Calculations on rhombohedral nickel monosulfide with DFT (r2SCAN) yield a shear modulus of 65 GPa and a Young's modulus of 150 GPa.
With DFT (r2SCAN), we obtain for TiV2O7 (space group Pa-3) a shear modulus of 39 GPa and a Young's modulus of 97 GPa.
Calculations on Ga7P7H3Cl3 (space group C2/m) with r²SCAN+rVV10 yield a shear modulus of 18 GPa and a Young's modulus of 46 GPa.
With DFT (r2SCAN), we obtain for In₄RuSr (space group Pmma, orthorhombic) a shear modulus of 29 GPa and a Young's modulus of 74 GPa.
With DFT (r2SCAN), we obtain for thiospinel Ti₂CuS₄ a shear modulus of 41 GPa and a Young's modulus of 108 GPa.
With DFT (r2SCAN), we obtain for Ti₃C₂S₂ (space group R3̄m, rhombohedral) a shear modulus of 49 GPa and a Young's modulus of 118 GPa.
With r²SCAN+rVV10, we obtain for AgCd2GaTe4 (space group I-42m) a shear modulus of 15 GPa and a Young's modulus of 41 GPa.
Calculations on Sc14Se6S15 (space group P21/m) with r²SCAN+rVV10 yield a shear modulus of 41 GPa and a Young's modulus of 101 GPa.
Calculations on ScHSe (space group P6̄m2, hexagonal) with DFT (PBEsol) yield a shear modulus of 82 GPa and a Young's modulus of 194 GPa.
Calculations on Cs2NaGdH4F2 (space group Imm2) with r²SCAN+rVV10 yield a shear modulus of 16 GPa and a Young's modulus of 40 GPa.
Calculations on Ca3TeO6 (space group R-3) with DFT (r2SCAN) yield a shear modulus of 51 GPa and a Young's modulus of 133 GPa.
Calculations on BiZrTh (space group I4/mmm, tetragonal) with r²SCAN+rVV10 yield a shear modulus of 35 GPa and a Young's modulus of 94 GPa.
Calculations on MgBi₂S₄ (space group Fd3̄m, cubic) with r²SCAN+rVV10 yield a shear modulus of 20 GPa and a Young's modulus of 53 GPa.
With DFT (r2SCAN), we obtain for Mo₃NbB₅ (space group Cmcm, orthorhombic) a shear modulus of 219 GPa and a Young's modulus of 534 GPa.
Calculations on Au3Zn (space group Cmce) with DFT (r2SCAN) yield a shear modulus of 35 GPa and a Young's modulus of 97 GPa.
With DFT (r2SCAN), we obtain for GaNiSi (space group F4̄3m, cubic) a shear modulus of 52 GPa and a Young's modulus of 139 GPa.
Calculations on Zn₂MgO₃ (space group Cc, monoclinic) with DFT (r2SCAN) yield a shear modulus of 45 GPa and a Young's modulus of 121 GPa.
With DFT (PBEsol), we obtain for BiRaCsTeO₆ (space group P4₂/mmc, tetragonal) a shear modulus of 65 GPa and a Young's modulus of 165 GPa.
With r²SCAN+rVV10, we obtain for Sr4Sb2S (space group I-42d) a shear modulus of 19 GPa and a Young's modulus of 47 GPa.
With DFT (PBEsol), we obtain for Sc8HfB12N2F (space group P-3m1) a shear modulus of 161 GPa and a Young's modulus of 374 GPa.
With DFT (PBEsol), we obtain for Nb₂MgO₄ (space group Pbcn, orthorhombic) a shear modulus of 105 GPa and a Young's modulus of 260 GPa.
With DFT (r2SCAN), we obtain for WTl₂O₆ (space group Pbcn, orthorhombic) a shear modulus of 36 GPa and a Young's modulus of 95 GPa.
With r²SCAN+rVV10, we obtain for ordered Sn₀.₁₂₅Ge₀.₈₇₅ (space group P4̄3m, cubic) a shear modulus of 48 GPa and a Young's modulus of 116 GPa.
Calculations on tin(IV) selenide (SnSe₂) (space group I4₁/acd, tetragonal) with r²SCAN+rVV10 yield a shear modulus of 12 GPa and a Young's modulus of 29 GPa.